Relaxed structures from a DFT study of P on Zn's site in MgZn7Se8 (F-43m)

They can include metastable forms and reference structures, such as a clean host or a free molecule. Learned potentials proposed many of the starting structures, and made any amorphous part.

A periodic cell (Mg4PSe32Zn27, charge +2, net moment 1 μB), relaxed in DD-RSH-CAM with forces of up to 0.11 eV/Å left:
64
Lattice="0 11.4043 0 -11.4043 0 0 0 0 11.4043" pbc="T T T"
Se -4.286 1.429 1.416
Se -7.135 4.247 1.449
Se -1.472 4.293 1.402
Se -9.987 7.13 1.417
Se -4.254 7.166 1.436
Se -1.432 9.939 1.436
Se -7.144 9.99 1.416
Se -9.994 1.498 1.572
Zn -5.692 2.846 2.848
P -11.392 2.859 2.84
Zn -8.521 5.736 2.771
Zn -0.01 8.537 2.844
Zn -5.707 8.561 2.844
Zn -2.878 11.363 2.753
Zn -2.91 5.758 2.896
Zn -8.491 11.321 2.957
Se -1.299 1.503 4.192
Se -9.991 4.127 4.2
Se -1.447 7.152 4.246
Se -4.221 9.97 4.237
Se -7.125 1.444 4.251
Se -4.287 4.278 4.266
Se -7.143 7.108 4.265
Se -9.98 9.936 4.279
Zn -2.879 2.943 5.738
Zn -5.707 5.707 5.704
Mg -0.032 5.712 5.705
Zn -8.535 8.533 5.722
Zn -2.853 8.548 5.702
Mg -5.674 11.392 5.708
Zn -8.49 2.74 5.778
Zn -11.306 11.345 5.755
Se -4.221 1.458 7.131
Se -7.143 4.279 7.11
Se -9.955 7.133 7.136
Se -4.28 7.132 7.114
Se -7.145 9.956 7.143
Se -1.427 9.994 7.105
Se -9.979 1.416 7.163
Se -1.432 4.26 7.161
Zn -5.708 2.851 8.541
Zn -2.86 5.719 8.542
Zn -11.397 8.559 8.541
Zn -5.704 8.552 8.547
Zn -0.01 2.85 8.562
Zn -8.55 5.709 8.552
Zn -8.535 11.378 8.567
Zn -2.853 11.396 8.551
Se -1.447 1.449 9.947
Se -4.255 4.26 9.934
Se -7.155 7.154 9.945
Se -7.144 1.431 9.993
Se -9.987 4.278 9.968
Se -1.429 7.135 9.965
Se -9.955 9.964 9.968
Se -4.281 9.984 9.968
Zn -2.909 2.8 11.34
Zn -8.521 2.927 11.365
Zn -11.371 5.742 11.356
Mg -5.696 5.714 11.386
Zn -8.55 8.547 11.39
Zn -2.859 8.558 11.381
Zn -5.707 11.395 11.392
Mg -0.031 11.396 11.388

A periodic cell (Mg4PSe32Zn27, charge +1), relaxed in DD-RSH-CAM with forces of up to 0.12 eV/Å left:
64
Lattice="0 11.4043 0 -11.4043 0 0 0 0 11.4043" pbc="T T T"
Se -1.607 4.363 1.337
Se -4.285 1.425 1.412
Se -9.992 7.098 1.422
Se -4.28 7.191 1.423
Se -1.427 9.937 1.435
Se -7.125 9.963 1.402
Se -9.907 1.379 1.524
Se -7.143 4.239 1.45
P -11.348 2.893 2.791
Zn -8.538 5.7 2.821
Zn -0.003 8.525 2.845
Zn -5.698 8.572 2.847
Zn -2.84 11.397 2.773
Zn -5.698 2.838 2.852
Zn -2.931 5.763 2.858
Zn -8.477 11.307 2.926
Se -1.293 1.496 4.197
Se -1.452 7.137 4.244
Se -4.207 9.979 4.231
Se -7.124 1.429 4.261
Se -9.917 4.164 4.3
Se -4.287 4.277 4.267
Se -7.127 7.117 4.262
Se -9.97 9.931 4.28
Zn -2.843 2.918 5.701
Zn -5.706 5.704 5.703
Mg -0.01 5.705 5.704
Zn -8.531 8.526 5.718
Zn -2.842 8.552 5.693
Zn -11.319 11.372 5.721
Mg -5.665 11.39 5.706
Zn -8.483 2.764 5.781
Se -4.206 1.457 7.118
Se -7.128 4.284 7.128
Se -9.945 7.13 7.145
Se -4.274 7.137 7.108
Se -7.136 9.951 7.141
Se -1.414 9.998 7.096
Se -9.971 1.411 7.163
Se -1.429 4.255 7.159
Zn -5.698 2.842 8.522
Zn -2.856 5.717 8.537
Zn -5.702 8.544 8.55
Zn -11.39 8.563 8.527
Zn -2.838 11.401 8.546
Zn -0.004 2.846 8.571
Zn -8.561 5.687 8.572
Zn -8.53 11.375 8.565
Se -4.281 4.268 9.904
Se -7.155 7.145 9.946
Se -1.424 7.15 9.942
Se -7.125 1.426 9.975
Se -1.451 1.448 9.963
Se -9.991 4.266 10
Se -9.945 9.946 9.959
Se -4.272 9.984 9.956
Zn -2.926 2.84 11.337
Zn -8.536 2.862 11.396
Mg -5.701 5.702 11.393
Zn -0.038 5.714 11.382
Zn -8.56 8.522 11.401
Zn -2.852 8.556 11.377
Zn -5.7 11.391 11.388
Mg -0.004 11.39 11.388

A periodic cell (Mg4PSe32Zn27, net moment 1 μB), relaxed in DD-RSH-CAM:
64
Lattice="0 11.4043 0 -11.4043 0 0 0 0 11.4043" pbc="T T T"
Zn -8.586 8.521 0.01
Zn -5.712 11.382 0.004
Mg -0.022 11.402 0.029
Se -1.642 4.376 1.314
Se -4.294 1.388 1.437
Se -7.133 4.244 1.446
Se -10.003 7.089 1.433
Se -4.288 7.184 1.435
Se -7.145 9.953 1.417
Se -9.814 1.373 1.458
Se -1.458 9.946 1.468
P -10.947 3.275 2.417
Zn -8.495 5.735 2.837
Zn -2.798 0.044 2.906
Zn -5.696 2.833 2.854
Zn -2.95 5.728 2.874
Zn -0.013 8.532 2.853
Zn -5.695 8.581 2.853
Zn -8.505 11.297 2.954
Se -1.326 1.518 4.172
Se -1.463 7.121 4.249
Se -7.124 1.414 4.275
Se -9.813 4.235 4.315
Se -4.295 4.25 4.301
Se -7.107 7.148 4.284
Se -10.01 9.942 4.312
Se -4.226 9.955 4.25
Zn -0.074 0.042 5.648
Zn -2.799 2.783 5.647
Zn -5.713 5.684 5.709
Mg -0.022 5.66 5.691
Zn -8.564 8.527 5.723
Zn -2.854 8.536 5.708
Mg -5.67 11.369 5.727
Zn -8.505 2.738 5.796
Se -4.225 1.44 7.142
Se -1.457 4.222 7.148
Se -7.144 4.272 7.141
Se -9.972 7.115 7.146
Se -4.287 7.117 7.125
Se -1.431 9.982 7.11
Se -10.009 1.378 7.151
Se -7.159 9.937 7.157
Zn -5.697 2.835 8.517
Zn -2.85 5.692 8.537
Zn -0.001 8.564 8.528
Zn -0.014 2.835 8.562
Zn -8.585 5.678 8.574
Zn -5.714 8.532 8.559
Zn -8.565 11.371 8.566
Zn -2.854 11.383 8.557
Se -7.108 1.405 9.948
Se -4.288 4.255 9.911
Se -1.435 7.152 9.941
Se -1.463 1.439 9.972
Se -10.003 4.254 10.005
Se -7.177 7.139 9.955
Se -9.973 9.947 9.977
Se -4.287 9.966 9.975
Zn -2.949 2.816 11.365
Zn -8.496 2.851 11.364
Mg -5.698 5.703 11.391
Zn -0.063 5.705 11.387
Zn -2.848 8.554 11.401

A periodic cell (Mg4PSe32Zn27, charge -1), relaxed in DD-RSH-CAM with forces of up to 0.14 eV/Å left:
64
Lattice="0 11.4043 0 -11.4043 0 0 0 0 11.4043" pbc="T T T"
Zn -5.709 11.399 0.02
Mg -0.03 0.064 0.064
Zn -10.883 5.128 0.615
Se -1.83 4.557 1.188
Se -9.836 1.525 1.411
Se -7.134 4.307 1.437
Se -4.331 7.274 1.448
Se -7.212 10.038 1.423
Se -4.322 1.413 1.461
Se -9.938 7.203 1.493
Se -1.489 9.991 1.466
P -11.041 3.412 2.323
Zn -5.751 8.659 2.843
Zn -8.606 0.009 2.927
Zn -2.827 0.059 2.946
Zn -5.718 2.886 2.858
Zn -8.433 5.837 2.879
Zn -3.009 5.778 2.891
Zn -0.062 8.581 2.866
Se -9.841 4.324 4.211
Se -7.173 1.472 4.27
Se -1.408 1.473 4.27
Se -4.322 4.283 4.332
Se -7.079 7.227 4.345
Se -1.497 7.16 4.265
Se -10.047 10.003 4.315
Se -4.28 9.985 4.27
Mg -5.719 0.019 5.723
Zn -0.138 0.04 5.707
Zn -8.606 2.815 5.733
Zn -2.827 2.797 5.684
Zn -5.71 5.725 5.749
Mg -0.032 5.677 5.673
Zn -8.61 8.584 5.728
Zn -2.893 8.575 5.726
Se -10.046 1.43 7.146
Se -7.21 4.317 7.108
Se -10.026 7.177 7.142
Se -4.278 1.469 7.16
Se -1.489 4.277 7.155
Se -4.288 7.148 7.169
Se -7.193 9.984 7.164
Se -1.476 9.985 7.162
Zn -5.747 2.897 8.484
Zn -8.6 5.771 8.548
Zn -8.61 0.015 8.566
Zn -2.891 0.017 8.574
Zn -0.062 2.878 8.568
Zn -2.794 5.793 8.632
Zn -0.112 8.532 8.61
Zn -5.723 8.591 8.56
Se -7.077 1.399 9.919
Se -9.937 4.252 9.942
Se -4.33 4.292 9.872
Se -1.496 1.478 9.988
Se -7.183 7.189 9.957
Se -10.025 10 9.968
Se -4.287 9.98 10
Se -1.335 7.074 10.073
Zn -8.431 2.866 11.307
Zn -3.006 2.851 11.371
Mg -5.678 5.753 11.391
Zn -2.793 8.516 11.353
Zn -8.603 8.595 11.375

A periodic cell (Mg4PSe32Zn27, charge +2, atomic moments summing to 0.7 μB), relaxed in r2SCAN with forces of up to 0.12 eV/Å left:
64
Lattice="0 11.4043 0 -11.4043 0 0 0 0 11.4043" pbc="T T T"
Se -4.28 1.417 1.429
Se -7.141 4.252 1.446
Se -1.367 4.252 1.449
Se -9.974 7.164 1.414
Se -1.458 9.941 1.446
Se -7.136 9.987 1.428
Se -9.96 1.533 1.507
Se -4.22 7.145 1.463
Zn -5.686 2.852 2.835
P -0.009 2.856 2.844
Zn -8.503 5.772 2.752
Zn -0.02 8.567 2.847
Zn -2.9 11.341 2.804
Zn -2.893 5.752 2.947
Zn -5.71 8.531 2.851
Zn -8.505 11.35 2.937
Se -7.14 1.468 4.231
Se -9.959 4.196 4.167
Se -1.457 1.388 4.307
Se -4.287 4.267 4.278
Se -7.144 7.114 4.283
Se -1.445 7.178 4.251
Se -4.248 9.927 4.252
Se -9.984 9.965 4.277
Zn -5.712 5.704 5.717
Mg -0.031 5.715 5.711
Zn -2.863 8.54 5.724
Zn -8.544 8.553 5.722
Mg -5.697 11.397 5.704
Zn -8.507 2.764 5.752
Zn -2.906 2.895 5.755
Zn -11.361 11.344 5.753
Se -9.987 1.42 7.134
Se -7.136 4.266 7.118
Se -9.94 7.147 7.144
Se -4.279 7.116 7.13
Se -1.428 9.962 7.14
Se -4.247 1.445 7.174
Se -1.453 4.242 7.154
Se -7.151 9.943 7.159
Zn -0.016 2.846 8.539
Zn -8.531 5.723 8.536
Zn -2.856 5.696 8.548
Zn -8.549 11.379 8.543
Zn -5.707 2.841 8.572
Zn -11.384 8.534 8.563
Zn -5.711 8.535 8.55
Zn -2.863 11.376 8.562
Se -1.444 1.444 9.925
Se -9.969 4.282 9.938
Se -7.156 7.153 9.95
Se -7.143 1.411 9.986
Se -4.219 4.232 9.96
Se -1.426 7.109 9.985
Se -9.942 9.957 9.954
Se -4.287 9.964 9.976
Zn -8.498 2.945 11.328
Zn -11.305 5.757 11.342
Zn -2.888 2.752 11.352
Mg -5.674 5.71 11.392
Zn -2.859 8.543 11.389
Zn -8.532 8.566 11.379
Zn -5.705 11.384 11.396
Mg -0.03 11.389 11.389
